{"formula": "BaO6RbTaTi", "sg": "R3m", "xc": "r2SCAN", "crystal density [g/cm3]": 6.89, "decomposition energy ΔEd (compound minus competing phases) [meV per atom]": 31, "energy of cohesion [eV per atom]": 6.36}
{"formula": "CoFe2Te3", "sg": "Imm2", "xc": "r2SCAN", "average volume per atom [Å3/atom]": 27.6}
{"formula": "AlAuO2", "sg": "R-3m", "case": "temperature: 300", "xc": "r2SCAN", "c-axis lattice thermal conductivity at room temperature from the Boltzmann transport equation with r2SCAN [W/mK]": 34.48}
{"formula": "Co2La3NbO9", "sg": "P2_1/c", "xc": "r2SCAN+U", "bulk modulus [GPa]": 151}
{"formula": "Ba4FGe4H5Pd2Rh2Sr", "sg": "Imm2", "xc": "PBEsol", "formation energy per atom [eV per atom]": -0.90}
{"formula": "CaCd2Cu4", "sg": "I4/mmm", "case": "(1 0 3) surface plane", "xc": "r2SCAN", "γ_surf [J m⁻²]": 1.00}
{"formula": "NiPtO2", "sg": "R-3m", "xc": "r2SCAN+U", "modulus of rigidity (G) [GPa]": 85, "modulus of elasticity [GPa]": 223}
{"formula": "As2RbRh2", "sg": "I4/mmm", "xc": "r2SCAN", "formation energy per atom [eV per atom]": -0.72}
{"formula": "Al2KNaTe4", "sg": "P4/mcc", "xc": "r2SCAN", "crystal density [g/cm3]": 4.19, "decomposition energy ΔEd (compound minus competing phases) [meV per atom]": 11, "energy of cohesion [eV per atom]": 3.17}
{"formula": "gold monosulfide", "sg": "P2_1/c", "case": "temperature: 600, bands: hse06, carriers: holes, doping: 19", "xc": "r2SCAN's bands fitted to HSE06's (with spin-orbit coupling)", "band-gap energy of the bands employed, from HSE06 with spin-orbit coupling (SOC) [eV]": 0.69}
{"formula": "LaSeTeTl", "sg": "F-43m", "case": "(1 0 0) surface plane", "xc": "r2SCAN+rVV10", "valence band maximum below the vacuum level [eV]": 4.54}
{"formula": "2H-tantalum(IV) sulfide", "xc": "vdW-DF3-opt2", "crystal density [g/cm3]": 7.17, "decomposition energy ΔEd (compound minus competing phases) [meV per atom]": -7, "D(EF) [per eV per atom]": 0.79, "experiment": "density = 6.86 g/cm³ (hexagonal)"}
{"formula": "Cs2In3", "sg": "I4/mmm", "xc": "r2SCAN", "bulk modulus [GPa]": 17}
{"formula": "B2F7NO", "sg": "P1", "case": "(1 -1 0) surface plane", "xc": "r2SCAN+rVV10", "γ_surf [J m⁻²]": 0.15}
{"formula": "PbSc3Te6", "sg": "R-3", "xc": "r2SCAN", "crystal density [g/cm3]": 5.39, "energy of cohesion [eV per atom]": 3.97, "D(EF) [per eV per atom]": 0.25}
{"formula": "Tm3O4F", "sg": "R-3m", "xc": "r2SCAN", "formation energy per atom [eV per atom]": -4.07}